DFT results

According to HSE06 hybrid DFT, a regular Ga atom (as a self-trapping site) near the interface of amorphous Al2O3 on amorphous InGa3Zn2O8 (d = 4.1 Å from interface 1 into a-InGa₃Zn₂O₈, local coordination 4 × O) (remark: one site in one model; shallow levels aren't counted) has a charge state stable throughout the band gap of amorphous InGa₃Zn₂O₈ of 0.00 e.